DFT results

crystal, case, method, remark, result
"OH-covered monoclinic HfO2(-111) (2.3 terminal OH nm⁻², 2.3 bridging OH nm⁻²)", "band of the antisymmetric Hf-O stretch of O bonded to C and two Hf (mixed with the skeletal bend at Hf bonded to seven O; one mode per cell) at the reacting site after the step O-H* + Hf(OMe)4 → O-Hf(OMe)3* + MeOH, 1.3 nm² cell", PBEsol, the product may have lower forms, d_avg of the bonds involved in the stretching mode 2.061 Å
the gas-phase reaction TaF4(NCO) → TaF4 + NCO, -, r2SCAN-D4//PBE0-D3(BJ), not checked against measurements, ΔH_diss(298 K) of the bond 437.2 kJ mol⁻¹
orthorhombic Ru2Si3, -, rev-vdW-DF2, -, ω_max (no LO–TO splitting) 500 cm^-1; phonon zero-point energy 0.050 eV/atom; molar vibrational entropy at 298 K (per mole of formula units) 114.4 J/(mol K)
Ru substituting for one Cu atom in the first layer of the Cu(100) surface, -, rev-vdW-DF2, -, vertical offset of Ru above the highest atoms of the clean substrate 0.05 Å; Ru off-centering distance 0.05 Å; minimum Ru–Cu interatomic distance 2.55 Å; QTAIM charge of Ru -0.19 e; largest atomic displacement in the host lattice 0.05 Å
InGaZnO4 in a low-density amorphous state at 5.53 g/cm³, "O atom (bonded to 3 Ga; to 3 Ga and 1 Zn without the defect; 3.30 Å from the defect) at an O vacancy holding two H (charge 0; as two H on metals; the missing O was bonded to 1 In, 1 Ga and 1 Zn; nearest metals Zn at 2.6 Å, In at 2.6 Å, Ga at 2.7 Å, Zn at 2.9 Å and Zn at 3.2 Å)", r²SCAN, such values missed their lab check; a learned potential made the glass, NQCC C_Q for ¹⁷O 4.43 MHz; electric field gradient asymmetry parameter 0.13
[Hg(C2H3N3)(OH)(H2O)2]⁺ dissolved in water, "seesaw, singlet, ligand bound by 1 ring N, protonated at ring N; ligand, in any protonation state: 1,2,4-triazole", B3LYP-D4/C-PCM with 12 explicit outer waters, -, ⟨r(Hg–N_ring)⟩ 2.093 Å; average mercury–hydroxide bond distance 2.020 Å; d_avg(Hg–OH₂) 2.682 Å; no. of H-bonds donated to outer H₂O 6; number of hydrogen bonds accepted from outer-sphere water molecules 3
zinc-blende InP, "Va_In, charge -3", r²SCAN, "such values missed their lab check, which had only other elements; one k-point can split like atoms by about 0.3 eV", "initial-state contribution to the P 2p XPS binding-energy shift from the pristine crystal, averaged over 4 atoms 2.2 Å from the defect centre -1.21 eV; initial-state contribution to the In 3d XPS binding-energy shift from the pristine crystal, averaged over 12 atoms 4.0 Å from the defect centre -0.81 eV"
Al3Ti growth on the Al-terminated Al3Ti(110) surface by thermal ALD with sequential pulses of Ti(CH3CH(CH3)O)4 and then Al(CH3)3, "doses: 10 Pa for 2 s then 100 Pa for 10 s, with 5 s purges", a mean-field microkinetic model on RPBE//rev-vdW-DF2 (worse than guessing on published processes), "this model missed its lab check; the model has no sink for the precursor's carbon, so any that stays limits growth; saturation is unsure, as dense layers rebuild the surface; no growth of Al3Ti, with solid C favoured; that may be false, as this functional puts deposition too far uphill; the co-reactant alone keeps depositing its own metal", net per-cycle Al growth at 300 °C 0.68 atoms/nm²; net per-cycle Ti growth at 300 °C 0.00 atoms/nm²
Si at the coincidence interface of Mo(110) with Si-terminated 3C-SiC(111), "most stable site, one solute atom per 0.84 nm², matched at 6:5 surface cells, rotated by 19.5°, SiC strained by 2.3% and 0.2%", r²SCAN, "an idealized interface, with no sites tried inside the SiC", shortest Si-Mo distance from the solute 2.44 Å; Q_Bader(Si solute) -0.56 e; Hirshfeld magnetic moment of the silicon solute 0.00 μB; Voronoi cell volume of the Si solute 15.1 Å3
H-covered Ge(110) with one adatom bound to each topmost Ge, "etch step (*Ge)(*GeH)2GeH + H2O(g) + H2O(g) → (*Ge)(*GeH)GeH(OH) + *GeH2 + H2O(g) (H2O breaking the Ge-Ge chain bond, with a second H2O as the proton's relay), 1.36 nm² cell", RPBE//r2SCAN+rVV10, not checked against measurements, energy change on co-adsorbing the two unreacted molecules (negative means bound) -0.08 eV; overall reaction energy (isolated reactants to isolated products) 1.47 eV; relative energy of the adsorbed product state (separated reactants = 0) 1.38 eV; energy required to desorb the volatile reaction product 0.09 eV
"3C-SiC:As (F-43m, 0.926% of C sites, [As] = 4.5×10²⁰ cm⁻³)", "periodic array of neutral dopants, at the undoped r2SCAN lattice, no spin-orbit coupling", TASK on r2SCAN geometries, the same calculation in HSE06 missed its lab check, EF − EV 2.227 eV; optical m* for n-type carriers 0.307 m0; unscreened plasma frequency 1.42 eV
gaseous Al(CH3CH(CH2)CH3)2(dmap), dmap: 1-dimethylamino-2-propoxide, PBE0-D3(BJ), -, "d(Al-C), central atom to ligand 1.982 Å; d(Al-N), central atom to ligand 2.092 Å; d(Al-O), central atom to ligand 1.759 Å; q(Al) from IAO population analysis, central atom 1.11 e; partial atomic charge of the central Al by Bader partitioning 2.39 e"
a-ZrO2-coated a-Al2O3, Zr atom (bonded to 5 O at 2.05 to 2.42 Å; 2.4 Å from the defect's centre; 2.0 Å into the amorphous ZrO2 from the interface) at an O vacancy (charge +1; spin moment 1 μB; 3.1 Å into the amorphous ZrO2 from the interface) in a stack, PBEsol ΔSCF on HSE06 geometries, atoms' shifts narrowly missed their lab check; one small model of the interface; includes a wider rearrangement of the stack, "Zr 3d core-level shift in the initial-state approximation, with respect to the same atom in the absence of the defect -0.11 eV; screening part of the defect-induced Zr 3d core-level shift (same atom, with vs. without the defect) -0.47 eV"
Si(100)-(2×1) surface with every surface dimer terminated by one H per atom, "etch step (*Si)2SiF2 + H2O(g) → (*Si)SiF2(OH) + *SiH (H2O breaking the Si-Si back bond; once the site has reacted with 1 HF), 1.18 nm² cell", transition-state theory on ωB97M-V//r2SCAN+rVV10, r2SCAN+rVV10 missed its lab check on barriers, "common logarithm of the reaction frequency per free site in s⁻¹ at 25 °C, gas supplied at 1 Torr -17.3; common logarithm of the reaction frequency per free site in s⁻¹ at 250 °C, gas supplied at 1 Torr -9.1; common logarithm of the reaction frequency per free site in s⁻¹ at 600 °C, gas supplied at 1 Torr -4.7; lg(k/s⁻¹) at 25 °C, reactant already adsorbed -11.7; lg(k/s⁻¹) at 250 °C, reactant already adsorbed -2.1"
step in which adsorbed Ti(NH)F2 and adsorbed H react to give adsorbed Ti(NH)F and adsorbed HF on N/Ti-terminated TiN(100), -, optB88-vdW//rev-vdW-DF2, the same calculation in rev-vdW-DF2 missed its lab check; freeing the products takes more than this barrier; a reactant or product has no intact minimum, activation barrier from reactants adsorbed at infinite separation 1.98 eV
HF on unpassivated AlN(10-10), "coverage 1.08 per nm², reacted: split into F (on Al) and H (on N), 1 F-H bond opened", r2SCAN+rVV10, -, non-local van der Waals contribution to the adsorption energy -0.07 eV
gas-phase electron-impact dissociative ionization GeI + e⁻ → Ge⁺ + I + 2e⁻, -, CCSD(T)//ωB97X-D3(BJ), not checked against measurements, 0 K thermochemical threshold energy 10.57 eV
gaseous Ir(thd)(CO), "name: carbonyl(2,2,6,6-tetramethyl-3,5-heptanedionato)iridium", PBE0-D3(BJ)//ωB97X-D3(BJ), not checked against measurements, vertical ionization energy 7.34 eV; adiabatic ionization energy 7.24 eV; vertical first electron affinity 1.20 eV; adiabatic electron affinity 1.62 eV; vertical photodetachment energy of the anion 2.28 eV
clean Au(111), "ordered monolayer of the thiol C4H10S (R-SH → RS* + ½ H2, R = butyl), 3.92 molecules per nm², 2 per cell", optB88-vdW on rev-vdW-DF2 geometries, this kind of calculation missed its lab check; without the metal adatoms that real thiolates bind; such changes were mostly too negative; noisy by about 0.05 eV; without the herringbone reconstruction, work function change upon coating -1.27 eV
Co(cyclo[CCHCHCHCH])(CO)2 adsorbed on Si-terminated CoSi2(111) precovered with 1.3 Co(Cp) per nm², 1.49 nm² cell, optB88-vdW//rev-vdW-DF2, the same calculation in rev-vdW-DF2 missed its lab check on clean surfaces; an adsorbed state may be short-lived, ΔE_ads relative to the clean surface (positive = weaker adsorption) -0.09 eV
Al(111)/wz-Al0.67Sc0.33N(0001)/Al(111) heterostructure under short-circuit conditions, "8 cation planes thick, ordered alloy with zigzag chains of the rarer cation, fcc Al strained to fit the film, abrupt single-domain model, with 1/3 N removed and 1/3 O added for each outermost cation at its top interface", RPBE on r2SCAN+rVV10 geometries, not checked against measurements; an electrode reconstructed, "ΔΦBn (mean of top and bottom interfaces, up minus down polarization) -0.29 eV; areal energy difference ΔE/A (polarised up minus polarised down) 0.37 J/m^2"
dissociation of GeBrI3 into GeI3 and Br in the gas phase, -, PBE0-D3(BJ)//ωB97X-D3(BJ), not checked against measurements, BDE(0 K) 2.89 eV
CH2C(O)O* → CHC(O)O* + H* on Ru(10-15), -, rev-vdW-DF2, this method missed its lab check, activation energy from the adsorbed reactant 0.63 eV
clean Mo(110), "reaction MoCp2H2 → C10H11Mo* + H* (by C-H scission; MoCp2H2 = bis(cyclopentadienyl)dihydridomolybdenum) at a full inhibitor layer of acetylacetone (enol) (bound by Hacac → C5H7O2* + ½ H2; 3.3 per nm²), 1.54 nm² cell, gas at 10 Pa", transition-state theory on r2SCAN+rVV10, not checked against measurements; a higher saddle may lie on the way; with estimated vibrations, "Arrhenius activation energy for reaction from the adsorbed state (250 °C) 3.52 eV; log10 of the attempt frequency for reaction from the adsorbed state in s⁻¹ at 250 °C 11.9; log10[k(250 °C)/s⁻¹] for the adsorbed precursor state reacting -22.1; base-10 logarithm of the reactive sticking coefficient, 250 °C -34.3"